{"compound": "Ni2Co2MgY", "space_group": "No. 44", "method": "r²SCAN", "highest NQR line (Co) [MHz]": 7.20, "field gradient Vzz (Ni) [×10²¹ V/m²]": 3.93, "field gradient's asymmetry (Ni)": 0.44, "quadrupole coupling size (Ni) [MHz]": 15.4, "highest NQR line (Ni) [MHz]": 7.95}